When Na4Ca5Mn2Te9 (C2/m) is calculated with DFT (r2SCAN), the mass per unit volume is 4.21 g cm⁻³ and the energy of cohesion is 3.48 eV per atom.

When Ca5PdSn2 (Fmmm) is calculated with DFT (r2SCAN), the mass per unit volume is 3.78 g cm⁻³, the energy relative to competing phases is 53 meV/atom, the energy of cohesion is 3.32 eV per atom and the N(EF) is 0.48 per eV per atom.

When Na3LiBa (I4mm) is calculated with DFT (r2SCAN), the V/N is 41.8 Å3/atom.

When silver thiophosphate (I-43m) is calculated with r²SCANh, the net magnetization is 0.00 μ_B/atom.